Q: What does r2SCAN give for Ho$_2$VO$_4$(PO$_4$) (I$\bar{4}$m2)?
A: The D$_{calc}$ is 5.99 g cm⁻³ and the energy relative to competing phases is 7 meV atom⁻¹.